Simulation summary

[ωB97M-V//ωB97X-D3(BJ)] gas-phase silylation Cu(P(CH3)3)Cp + SiH4 → Cu(P(CH3)3)(SiH3) + CpH (remark: not checked against measurements): reaction enthalpy at 298 K = 82.0 kJ/mol, Gibbs energy of reaction at 100 °C and 1 bar = 71.2 kJ/mol, Gibbs energy of reaction at 200 °C and 1 bar = 68.3 kJ/mol, Gibbs energy of reaction at 300 °C and 1 bar = 65.5 kJ/mol, Gibbs energy of reaction at 400 °C and 1 bar = 62.8 kJ/mol
[scalar-relativistic MP2] single gas-phase pair of neutral Ne and Se atoms, lowest electronic state found, relative to the separated-atom limit (remark: not checked against measurements): interaction energy (1.6 Å apart) = 4.526 eV, interaction energy (1.8 Å apart) = 2.732 eV, interaction energy (2 Å apart) = 1.671 eV, interaction energy (2.2 Å apart) = 0.839 eV, interaction energy (2.4 Å apart) = 0.409 eV, interaction energy (2.6 Å apart) = 0.192 eV
[DD-PBE0 on HSE06 geometries] diamond cubic elemental silicon [Fd3̄m], Al–Au defect pair (Al_Si–Au_Si), charge +1, spin 1/2, about Cs symmetry, nucleus: Si with 3 Si at 2.34 to 2.36 Å and 1 Al at 2.42 Å, 6.13 Å from the atom with the most spin: net spin on the atom (in its Voronoi cell) = 0.038 electrons
[HSE06] C [Fd-3m], Al migration by the interstitial mechanism, path: the lowest for long-range travel, charge +3 (remark: the same calculation in r2SCAN missed its lab check): lowest principal value of the saddle's elastic dipole less the ground state's orientation average (positive if it expands the crystal) = -19.5 eV, middle principal value of the saddle's elastic dipole less the ground state's orientation average (positive if it expands the crystal) = 16.2 eV, highest principal value of the saddle's elastic dipole less the ground state's orientation average (positive if it expands the crystal) = 16.2 eV